| Compound | Case | Theory | Remark | Core-level Co 2p3/2 binding energy (from the Fermi level, calibrated to one measured line) [eV] |
|---|---|---|---|---|
| adsorbate-free Cu (111) facet | Co atom (in C5H5Co; bonded to 5 C, and to 3 Cu of the surface) of the adsorbed product of the step Co(C5H5)(CO)* → Co(C5H5)* + CO* (earlier: CoCp(CO)2 dissociates at its bond to CO), at a coverage of 1.14/nm² | r2SCAN ΔSCF on r2SCAN+rVV10 geometries | its lab check passed, but had no case like this; may be in another magnetic state; its calibration, in a metal, may not carry over; the product may have lower forms; less sure for a transition metal in a compound | 777.73 |
| bare CoSi2(111), ending in a Si-Co-Si trilayer | surface Co atom (bonded to 7 Si, and to I of the adsorbate; 0.5 Å below the adsorbate-free surface's top heavy atom; one of 2 alike) beside intact adsorbed TiI4, coverage 0.91 per nm² | PBEsol ΔSCF on r2SCAN+rVV10 geometries | its lab check passed, but had no case like this; partly dissociated, with a bond stretched by over 18%; its calibration, in a metal, may not carry over; at best metastable, as a reacted form is lower | 778.39 |